La2Zr2O5Te2(101) surface [I4/mmm], 4.1 Å thick layer by HISS => calculated minimum direct band gap 1.629 eV
Zr5In3(110) surface [Fmmm], 10.2 Å thick layer by r2SCAN+rVV10 (remark: doubtful: it includes the strain energy of another functional's geometry) => specific surface energy 1.63 J/m2